Calculations on the (100) Ba₅Mg surface (C2/m) (13.6 Å thick) with PBEsol yield a work function of 2.5 eV.
Calculations on a neutral missing phosphorus atom (VP) in ordered ScP₀.₅As₀.₅ (P6₃/mmc) (relative to the pure elements, supercell of 32 atoms) with r²SCAN yield a defect formation energy of 3.8 eV.